Simulation summary

formula, symmetry, functional, formation energy [eV/atom], measured
Na5(O2)3, I-4m2, DFT (r2SCAN), -1.04, -
CuGaBr4, P-42c, r2SCAN+rVV10, -0.75, -
Li2(OH)I, Pnma, r2SCAN+rVV10, -1.56, -
CrB-type ZrAl, Cmcm, DFT (PBEsol), -0.47, formation enthalpy = -85 kJ/mol
MoOCl2, C2/m, r2SCAN+rVV10, -1.57, formation enthalpy = -126 kcal/mol (298 K)
BaCu6S4, I4/mmm, DFT (r2SCAN), -0.57, -
SrAu2ThO4, P2/m, hybrid DFT (HSE06), -2.20, -
Sc2ZrC2Cl2, R-3m, r2SCAN+rVV10, -1.62, -
Ga2SeS2, R3m, r2SCAN+rVV10, -0.71, -
RbCdSb, P-6m2, r2SCAN+rVV10, -0.48, -
RbAgAl2S4, I-4, r2SCAN+rVV10, -1.10, -
Sn2OICl, Cmme, r2SCAN+rVV10, -1.04, -
RaPbF4, P4/nmm, r2SCAN+rVV10, -3.34, -
CsRbSn2Br6, Fm-3m, HSEsol, -1.26, -
TlAlTe2, Immm, r2SCAN+rVV10, -0.47, -
Sr2BiFeO6, C2/m, DFT (r2SCAN), -2.11, -
LiCaFeF6, P312, r2SCAN+U, -3.31, -
UAs2, P4/nmm, DFT (r2SCAN), -0.89, formation enthalpy = -251 kJ/mol (298 K)
europium hydride bromide, P4/nmm, DFT (r2SCAN), -1.56, -
Mg2VB6, P6/mmm, DFT (r2SCAN), -0.36, -
Ca5ZnSn3, P6_3/mcm, DFT (r2SCAN), -0.62, -
Mn2Co5Sb, I4_1/amd, DFT (r2SCAN), -0.10, -
Cs2NaLaP2, P42/nmc, DFT (r2SCAN), -0.87, -
manganese silicon telluride, P-31c, DFT (r2SCAN), -0.36, -
Cu8Ge2S9, I-4m2, DFT (r2SCAN), -0.25, -
Mn2GeO5, C2/c, r2SCAN+U+rVV10, -1.92, -
calcium silicon nitride, I-42d, DFT (r2SCAN), -1.43, -
Li5TlO3, R3m, r2SCANh, -1.72, -
thorium nitride bromide, P4/nmm, r2SCAN+D4, -2.27, -
Rb2HfO3, P6_3/mcm, DFT (PBE), -2.28, -
Rh3Sn, P63/mmc, DFT (r2SCAN), -0.27, -
KLaPdO4, P4/nmm, DFT (r2SCAN), -1.91, -